With r²SCAN+rVV10, we obtain for the Li2O (111)–Au (001) interface (remark: this method failed a lab check: a work of adhesion's change between two substrates) an ideal work of separation of 0.79 J/m², an interfacial work of adhesion (bounded above by 2γ of the metal) of 0.79 J/m² and a contact angle (CA) of 116 degrees.